MoF5 (space group C2/m) by SCAN -> spin moment of Mo 0.47 μB